{"formula": "TiHf2GeO8", "sg": "P2/m, No. 10", "case": "neutral titanium-on-hafnium antisite defect, pure-element reservoirs, 24-atom supercell", "xc": "SevenNet-l3i5 (machine-learned potential)", "defect formation energy [eV]": 1.4}
{"formula": "ScS", "sg": "P63/mmc", "case": "(10-10) surface, 6.1 Å film", "xc": "PBEsol", "near-Fermi-level density of states (DOS, window half-width ≈ 0.2 eV) [states/eV per atom]": 0.548}
{"formula": "Y2AuZn", "sg": "P4/mmm", "case": "Cd substituting for Au, 1 in 8", "xc": "HSE06", "near-Fermi-level density of states (DOS, window half-width ≈ 0.4 eV) [states/eV per atom]": 0.524}
{"formula": "W5Mo", "sg": "P4/mmm", "xc": "PET-OMAD-S (machine-learned potential)", "atomic volume [Å^3/atom]": 16}
{"formula": "LaPbO2Cl", "sg": "P21/m", "case": "(010) surface, 8.2 Å film", "xc": "PBEsol+D3", "ionization potential [eV]": 4.8}
{"formula": "Cd4NaP3", "sg": "R-3m, No. 166", "case": "(11-20) surface plane, film thickness 4.3 Å", "xc": "HSE06", "electron affinity [eV]": 2.6}
{"formula": "Rh3Pt", "sg": "I4/mmm", "xc": "r2SCAN", "a [Å]": 3.833, "cell parameter along the c axis [Å]": 7.678}
{"formula": "Sc3In3Ga2N8", "sg": "P2/m", "case": "neutral In vacancy (site 2 of 2), 32-atom cell", "xc": "r2SCAN", "average nearest-neighbor outward relaxation at the defect site [Å]": 0.132, "displacement d_max of the most displaced host atom [Å]": 0.192}
{"formula": "PbZnSe2", "sg": "P4/mmm, No. 123", "xc": "HSE06", "polycrystalline shear wave velocity [km s⁻¹]": 1.971, "Debye temperature from elastic constants [K]": 225.1}
{"formula": "LaNa3Cl6", "sg": "R-3, No. 148", "xc": "PBEsol+D3(BJ)", "calculated direct band gap [eV]": 4.637}
{"formula": "FeNb2O6", "sg": "C2/m", "case": "(010) surface, 7.5 Å film", "xc": "r2SCAN", "largest local spin magnetic moment μ_spin [μ_B]": 3.511}
{"formula": "Sc3Rh2", "sg": "P-3m1", "xc": "PET-OMat-S (machine-learned potential)", "remark": "without LO-TO splitting", "highest phonon wavenumber at q = 0 (without LO–TO splitting) [cm^-1]": 224}